With DD-RSH-CAM+SOC, we obtain for orthorhombic LaMoN3 (Pmc21) (+1.6% axial strain along [010] at fixed cross-section) a calculated smallest direct gap of 2.205 eV.
With DFT (r2SCAN), we obtain for CsKIn2O2 (Cm) (+3.6% shear strain between [001] and [010]) a calculated smallest direct gap of 1.648 eV.
Calculations on MgZrIrAl (F-43m) with EV93 yield a calculated smallest direct gap of 1.525 eV.
Calculations on monoclinic Ra2LaBiO6 (C2/m) with DFT (PBEsol) yield a calculated smallest direct gap of 2.182 eV.
Calculations on monoclinic tetrafluoroethylene (C2F4) (P21/c) (pressure: 2 GPa) with HSE06+D3 yield a calculated smallest direct gap of 6.735 eV.
Calculations on w-indium nitride with revM06 yield a calculated smallest direct gap of 2.249 eV. When it is measured, the band gap is 0.7 eV (wurtzite, 298 K, approximate).
With hybrid DFT (HSE06), we obtain for trigonal LaCuS2 (P3m1) a calculated smallest direct gap of 3.053 eV.
Calculations on rhombohedral MgCaO2 (R-3m) (-2.4% biaxial strain parallel to (0001), zero out-of-plane strain) with DFT (LDA) yield a calculated smallest direct gap of 4.998 eV.
With hybrid DFT (HSE06), we obtain for orthorhombic SnSSe (I212121) (lattice fixed to that of GeSSe) a calculated smallest direct gap of 2.501 eV.
Calculations on TiMnIrSn (F-43m) with r2SCAN+rVV10 yield a calculated smallest direct gap of 0.680 eV.
Calculations on Rb2LiRhBr6 (P-3m1) with DD-r2SCANH yield a calculated smallest direct gap of 4.325 eV.
With hybrid DFT (HSE06), we obtain for orthorhombic RbBa2TaO5 (Immm) a calculated smallest direct gap of 4.842 eV.